MoSeTe, 2D sheet by PET-OMAD-S (machine-learned potential) -> in-plane ⟨Y2D⟩ 94.34 N/m
hexagonal Y₂AlP₃ (#187) by PBEsol -> volume per atom 20.4 Å^3/atom
monoclinic VTi₂ZrN₄ (#10), +1% isotropic strain within the (010) plane by PET-OMat-S (machine-learned potential) -> volume per atom 10.2 Å^3/atom
V3AgZn8 (P4/mmm) by PBEsol -> theoretical Eg 0.00 eV
trigonal Au₄Ag₅Sn₃ (#156) by vdW-DF-cx -> volume per atom 19.1 Å^3/atom
tetragonal Na₂Mn₂PAs (#99), FM by r²SCAN (remark: doubtful: it includes the strain energy of another functional's geometry) -> E_form -0.41 eV atom⁻¹
Y2HfTiO7 (Cm), at 5 GPa by PBE -> average electron effective mass 2.56 m0
RbLiTa2O6 (Amm2), -3% biaxial strain in the (001) plane by revPBE -> harmonic mean of the directional hole effective masses 1.742 m0, strain energy 25.21 meV atom⁻¹, average in-plane stress (tensile positive) -10.32 GPa
GeSb₂Te₄, 2D sheet by revPBE -> theoretical direct band gap 0.507 eV
rhombohedral MgScAlO₄ (#160), +1% isotropic strain within the (0001) plane by PBE -> strain energy 1.802 meV atom⁻¹, average in-plane stress (tensile positive) 2.780 GPa
monoclinic Ta₂VMn (#10) by vdW-DF-cx (remark: without LO-TO splitting) -> maximum zone-center phonon frequency (no LO-TO splitting) 270 1/cm
Ga5AlP6 (P3m1), -0.5% biaxial strain in the (0001) plane by PBE -> lowest zone-center optical phonon frequency (negative if imaginary) 48.98 1/cm, average electronic part of the relative permittivity 9.934
tetragonal BaNi₂As₂ (#139), +1.5% isotropic strain within the (001) plane by PBEsol -> (001) out-of-plane strain -2.113 %
trigonal Fe₂PdMn (#156), +1% isotropic strain within the (0001) plane by rVV10 (remark: not the ground state; doubtful) -> net spin moment 0.67 Bohr magnetons per atom
hexagonal Bi (#194) by r²SCAN+D3(BJ) -> density of states within about 0.2 eV of the Fermi energy 0.644 states/eV per atom, ⟨vF⟩ 11.43 10⁵ m/s
Ti5C2N3 (C2/m), +1.5% biaxial strain in the (001) plane by GFN1-xTB (tight binding) -> volume per atom 9.6 Å^3/atom